Computed values

Pt-Ag compound Pt5Ag6 (space group Cm), substitutional aluminum impurity at the platinum site (next to 8 Ag and 4 Pt), 1 in 15 by HSE12s => near-Fermi-level density of states (DOS, window half-width ≈ 0.4 eV) 0.348 states/eV per atom